According to transition-state theory on rev-vdW-DF2//r2SCAN+rVV10, the reaction O-H* + MoO2Cl2 → O-MoO2Cl* + HCl (first ligand exchange) on Si(100)-(2×1), with one OH and one H on each dimer, and every OH on the same side of the row (1.18 nm² cell) (remark: r2SCAN+rVV10 missed its lab check on barriers) has a log10 k_ads→TS (k in s⁻¹) at 300 °C of 7.9 and a log10 k_ads→TS (k in s⁻¹) at 400 °C of 8.6.